cubic NaO3Cl, strontium atom occupying a sodium lattice site, 1 in 8 by DFT (PBEsol) → substitution energy 0.37 eV
Ti2CoZn(110) in P4/mmm, #123, 6.3 Å film by r2SCAN meta-GGA → WF 4.29 eV
ZnCdHgS3 in Cc by rev-vdW-DF2 → CBM effective mass 0.09 m_0
MgZn3SSe3 in Cm, #8, antimony atom occupying a magnesium lattice site, 1 in 4 by HSE06 hybrid DFT → calculated widest band gap in the vicinity of the Fermi level 0.681 eV, calculated gap between the highest occupied and lowest unoccupied levels 0.000 eV
Sc4Zn3Al in R-3m, #166, neutral vacant scandium site (14-fold site), 32-atom cell, from the pure elements by r²SCAN+D3(BJ) → formation energy E_f 2.54 eV
cubic perovskite BaNbO3, rubidium atom occupying a barium lattice site, 1 in 8 by r²SCAN+D3(BJ)-ATM+SOC → electronic DOS in a window of about ±0.4 eV centered on the Fermi energy 0.265 states/eV per atom
V3Cr5 in Im-3m, neutral V-on-Cr antisite (next to 2 Cr and 6 V), 32-atom cell, Cr-rich by HSE06 hybrid DFT (remark: doubtful: it includes the strain energy of another functional's geometry) → formation energy E_f -2.38 eV
VPd3 in Pm-3m by r²SCAN+SOC → electronic DOS in a window of about ±0.2 eV centered on the Fermi energy 1.186 states/eV per atom, largest local spin magnetic moment μ_spin 1.689 μ_B, largest single-atom μ_orb (magnitude) 0.023 μ_B
AuAg4Sn in Amm2 by DFT (PBEsol) → softest optical mode frequency at q = 0 (negative if unstable) 57.60 cm⁻¹
HfGe3O8 in C2/m, #12 by HSE06 hybrid DFT → calculated widest band gap in the vicinity of the Fermi level 3.934 eV, calculated gap between the highest occupied and lowest unoccupied levels 3.934 eV
Mg4IrZn in I4/mcm, #140, copper atom occupying an iridium lattice site, 1 in 8 by DFT (PBEsol) → electronic DOS in a window of about ±0.4 eV centered on the Fermi energy 0.407 states/eV per atom
Y6CoCu5 in C2/m, #12, nickel atom occupying a copper lattice site (site 2 of 3), 1 in 10 by BEEF-vdW → electronic DOS in a window of about ±0.4 eV centered on the Fermi energy 0.760 states/eV per atom
CsLiI2 in P4/nmm, #129, neutral vacant iodine site (6-fold site), 64-atom cell, from the pure elements by HSE06 hybrid DFT (remark: doubtful: it includes the strain energy of another functional's geometry) → formation energy E_f 3.80 eV
ZnInAsTe(11-20) in R3m, #160, 4.3 Å film by DFT (PBEsol) → E_vac − E_VBM 5.20 eV
TaFe in Pm-3m, (110) surface, 10.7 Å film by DFT-LDA → net magnetization 0.15 μ_B/atom
ScRh4Ga3 in R-3m by PET-OMat-S (machine-learned potential) → C44 55.92 GPa, Poisson's ratio from the Hill-averaged bulk and shear moduli 0.333, longitudinal sound speed in the polycrystalline material 5.156 km/s, v_t (polycrystal) 2.578 km/s, Debye temperature Θ_D from the average sound velocity 352.6 K
scheelite-type CaMoO4 in I41/a, Zr substituting for Ca, 1 in 4 by MS0 → total spin moment per cell 2 μ_B, largest local spin magnetic moment μ_spin 0.706 μ_B
TaVSi(001) in Pnma, #62, 3.9 Å film by PET-OMat-S (machine-learned potential) → E_surf 2.70 J/m²
VNi14Ga in P4/mmm, #123, neutral vacant nickel site (site 3 of 5), 32-atom cell, from the pure elements by DFT (PBEsol) → formation energy E_f 1.92 eV
In2Al3P2As3(100) in C2, #5, 13.6 Å film by HISS → calculated band gap 1.97 eV
Mg5LaY2 in I4/mmm, #139, neutral vacant yttrium site, 40-atom cell by HISS (remark: doubtful: the average over energy may be far from the value at the Fermi level itself, and can even change the other way) → electronic DOS in a window of about ±0.4 eV centered on the Fermi energy 0.544 states/eV per atom
defect chalcopyrite manganese selenogallate, chromium atom occupying a manganese lattice site, 1 in 5 by PET-OMat-S (machine-learned potential) → substitution energy 0.75 eV
Cs2GeBr6(110) in Fm-3m, #225, 15.1 Å film by HSE06 hybrid DFT → average nearest-neighbor distance 2.773 Å, film thickness (nucleus to nucleus) 15.02 Å, shortest interatomic contact 2.452 Å
La4PdAg3(110) in P4/mmm, #123, 7.9 Å film by AM05 → electronic DOS in a window of about ±0.2 eV centered on the Fermi energy 1.174 states/eV per atom
NaCl-type thorium nitride(001), 12.8 Å film by r2SCAN meta-GGA → average nearest-neighbor distance 2.510 Å, film thickness (nucleus to nucleus) 10.25 Å, shortest interatomic contact 2.432 Å
tetragonal diruthenium trisilicide by r2SCAN meta-GGA → E_f -0.59 eV/atom
FrAgF5 in C2/m, #12 by DFT (PBEsol) → atomic volume 18.6 A^3/atom
Rh4Ni2In2BC in I4/mmm, #139 by HSE06 hybrid DFT → atomic volume 12.9 A^3/atom
Ba2Au2Sn(100) in Immm, #71, 9.5 Å film by r2SCAN meta-GGA → average nearest-neighbor distance 2.995 Å, film thickness (nucleus to nucleus) 7.527 Å, shortest interatomic contact 2.697 Å
SrMg6In6 in C2/m, neutral In interstitial, 26-atom cell, from the pure elements by MS-PBEl (remark: doubtful: it includes the strain energy of another functional's geometry) → formation energy E_f 0.84 eV
Ti4TaRu5(110) in P4/mmm, #123, 4.3 Å film by AM05 → WF 4.01 eV
Ti2Sn, (10-10) slab, about 8 Å thick, with Ga for the outermost Sn by r2SCAN meta-GGA → net magnetization 0.36 μ_B/atom